SOGGA predicts that Ni8Sn (I4/mmm) has a net moment of 0.26 μB per atom.

PBEsol gives Au8CrZr (P4/m) a net moment of 0.34 μB per atom.

WC gives AuNiRuV (Pmmm) (cell parameters taken from VRuPtAu) (remark: doubtful) a net moment of 0.09 μB per atom.

PBEsol predicts that CuGeF6 (P-1) (-1.5% biaxial strain in the (001) plane) has a net moment of 0.12 μB per atom.